DFT results

SCAN+rVV10 run on AlGa3N2Sb2 [P1, no. 1], neutral V_Ga (site 1 of 6), 32 atoms per supercell finished: density of states within about 0.4 eV of the Fermi level = 0.193 states/eV per atom